{"formula": "orthorhombic RbKAuAs", "sg": "Ama2", "xc": "DFT (r2SCAN)", "CBM effective mass [m₀]": 0.37}
{"formula": "tetragonal Al4PAsSb2", "sg": "I-4", "xc": "BEEF-vdW", "CBM effective mass [m₀]": 0.34}
{"formula": "antiperovskite Mg3NBi", "xc": "DFT (PBEsol)", "CBM effective mass [m₀]": 0.20}
{"formula": "Zr2S3Se", "sg": "Pm", "xc": "DFT (LDA)", "CBM effective mass [m₀]": 0.55}
{"formula": "tetragonal CsLi2SeCl", "sg": "I4mm", "xc": "LAK", "CBM effective mass [m₀]": 0.43}
{"formula": "monoclinic MgCd5S4TeSe", "sg": "Cm", "xc": "WC", "CBM effective mass [m₀]": 0.12}
{"formula": "monoclinic CaSnCl4", "sg": "C2/m", "xc": "DFT (LDA)", "CBM effective mass [m₀]": 0.83}
{"formula": "tetragonal HfTiN2O", "sg": "I4mm", "xc": "optB88-vdW+U", "remark": "doubtful", "CBM effective mass [m₀]": 0.41}
{"formula": "trigonal Sr2SnSe3", "sg": "P-3m1", "xc": "DFT (LDA)", "CBM effective mass [m₀]": 0.22}
{"formula": "SnPbCl2I2", "sg": "P-1", "xc": "rVV10", "remark": "doubtful: it relaxed to a cell whose proportions differ from the given one's by over 8%", "CBM effective mass [m₀]": 0.40}
{"formula": "trigonal In2ZrBr6", "sg": "P-3m1", "xc": "DFT (LDA)", "CBM effective mass [m₀]": 0.66}
{"formula": "hexagonal RbAlSi", "sg": "P-6m2", "xc": "AM05", "CBM effective mass [m₀]": 0.27}
{"formula": "monoclinic Li2MgSnS4", "sg": "P2/m", "xc": "DFT (PBEsol)", "CBM effective mass [m₀]": 0.45}
{"formula": "AgHg2ScSe4", "sg": "I-42m", "xc": "SOGGA", "CBM effective mass [m₀]": 0.16}
{"formula": "tetragonal CsNaMg2As2", "sg": "P4mm", "xc": "DFT (r2SCAN)", "CBM effective mass [m₀]": 0.18}
{"formula": "trigonal yttrium oxytelluride", "sg": "P-3m1", "xc": "DFT (PBEsol)", "CBM effective mass [m₀]": 0.61}
{"formula": "MgZnGeSiP4", "sg": "I-4", "xc": "DFT (r2SCAN)", "CBM effective mass [m₀]": 0.49}
{"formula": "Sr2Cu2HfSe5", "sg": "C2/m", "xc": "DFT (r2SCAN)", "remark": "doubtful: the gap is so narrow that the bands may be inverted", "CBM effective mass [m₀]": 0.38}
{"formula": "Ag2ZrCl6", "sg": "R-3", "xc": "r2SCAN+rVV10", "remark": "doubtful", "CBM effective mass [m₀]": 1.65}
{"formula": "tetragonal KRbLiVTe4", "sg": "I-4", "xc": "DFT (LDA)", "CBM effective mass [m₀]": 1.01}
{"formula": "monoclinic TiSn2S6", "sg": "C2/m", "xc": "r2SCAN+D3(BJ)", "remark": "doubtful", "CBM effective mass [m₀]": 0.99}
{"formula": "monoclinic Mg4TaNbN6", "sg": "Cm", "xc": "OFR2", "CBM effective mass [m₀]": 0.94}
{"formula": "Sb2O2S", "sg": "Pnnm", "xc": "r2SCAN+D3(BJ)-ATM", "CBM effective mass [m₀]": 0.24}
{"formula": "AlPOTe2Se", "sg": "P1", "xc": "DFT (LDA)", "CBM effective mass [m₀]": 0.81}
{"formula": "tetragonal BeAg2I4", "sg": "I-42m", "xc": "DFT (PBEsol)", "CBM effective mass [m₀]": 0.23}
{"formula": "cubic NaMgRhH6", "sg": "F-43m", "xc": "DFT (r2SCAN)", "CBM effective mass [m₀]": 0.49}
{"formula": "Na3TaSe3S", "sg": "Cm", "xc": "hybrid DFT (HSE06)", "CBM effective mass [m₀]": 0.98}
{"formula": "monoclinic Cs2NaInCl4", "sg": "P2/m", "xc": "DFT (r2SCAN)", "CBM effective mass [m₀]": 0.70}
{"formula": "monoclinic Ca5As7P", "sg": "Cm", "xc": "DFT (PBEsol)", "CBM effective mass [m₀]": 0.40}
{"formula": "trigonal Ca3Se2Te", "sg": "P-3m1", "xc": "DFT (LDA)", "CBM effective mass [m₀]": 0.35}
{"formula": "AgAuSnO2", "sg": "C2/c", "xc": "DFT (r2SCAN)", "CBM effective mass [m₀]": 0.45}
{"formula": "monoclinic MgZnCd2Te4", "sg": "Cm", "xc": "rSCAN", "CBM effective mass [m₀]": 0.12}